Computed values

At the RPBE on r2SCAN+rVV10 geometries level, a shorted capacitor of polar (Pca21) Hf0.5Zr0.5O2 (001) between RuAl(110) electrodes (8 cation planes thick, ordered alloy, CsCl-type RuAl strained to fit the film, abrupt single-domain model, polarization counted from cubic fluorite, with 1/2 O removed and 1/2 N added for each outermost cation at its top interface, polarized away from the top interface) (remark: not checked against measurements; includes any change in the interface's reconstruction) shows an energy change from the stoichiometric interface (relative to O2 and N2 at 0 K, uncorrected) of 2.33 eV per O replaced.